Simulation summary

* Ru₂As₂TeSe in P1̄: MS-B86bl effective mass of electrons 0.90 m0
* Ga4SiC4 in P63mc: PBEsol effective mass of electrons 0.29 m0
* Mn₄P₂O₉ in Pnma: r2SCAN effective mass of electrons 0.50 m0
* Sn₂SBr₂ in R3̄m: rev-vdW-DF2 effective mass of electrons 0.27 m0